SrMgSi [Pnma, #62] by PBEsol → a-axis length 7.734 angstrom, lattice parameter b 4.570 angstrom, unit-cell parameter c 8.377 angstrom, density 3.141 g cm⁻³, mean nearest-neighbour distance 2.921 angstrom
WAlO4 [Cmmm], +1.5% uniaxial strain along [010] by r2SCAN → a-axis length 6.331 angstrom, lattice parameter b 6.735 angstrom, unit-cell parameter c 2.811 angstrom, density 7.614 g cm⁻³, mean nearest-neighbour distance 1.904 angstrom, shortest center-to-vertex distance in the Al coordination polyhedron 1.886 angstrom [experimental value: unstrained WAlO4 (C2/m): density 7.69 g/cm³ (single crystal)]